DFT results

At the ωB97X-D3(BJ) level, the transition state for the protolysis reaction RuF5 + CH3CH(CH3)OH → Ru(CH3CH(CH3)O)F4 + HF in the gas phase (quartet PES) shows a breaking ruthenium–fluorine bond distance of 2.12 Å, a Ru–F Mayer BO (bond being broken) of 0.43, a breaking hydrogen–oxygen bond distance of 1.41 Å, a H–O Mayer BO (bond being broken) of 0.25, a distance between the Ru and O atoms of the bond being made of 1.92 Å and a Mayer bond order of the forming Ru-O bond of 0.78.